crystal	space group	functional	remark	energy of mixing from Ta3Se2 and V3Se2 in the I4/mmm structure [meV/atom]
TaV₅Se₄	Cmmm	HISS	doubtful: it includes the strain energy of another functional's geometry	-3.462
Ta₃V₃Se₄	Amm2	PET-OMAD-S (machine-learned potential)	doubtful: it includes the strain energy of another functional's geometry	32.07
Ta5VSe4	Cmmm	DFT (LDA)	doubtful: it includes the strain energy of another functional's geometry	8.803